DFT results

crystal & system & theory & remark & length of the Mo–O bond [Å] & minimum Mo–Mo bond length [Å] & longest Mo–Mo bond length [Å] & r(Mo_surf–S_ads) [Å] \\
\hline
Mo(110)-(2×1) with 0.5 ML of O in threefold hollow sites & surface Mo atom (bonded to O and 10 Mo, and to S of the adsorbate; 1.1 Å below the adsorbate-free surface's top heavy atom) beside reacted MeSH (split into CH3S (on Mo) and H (on Mo)), at a coverage of 0.89/nm² & r2SCAN+rVV10 & other products may be lower & 2.08 & 2.67 & 3.18 & 2.40 \\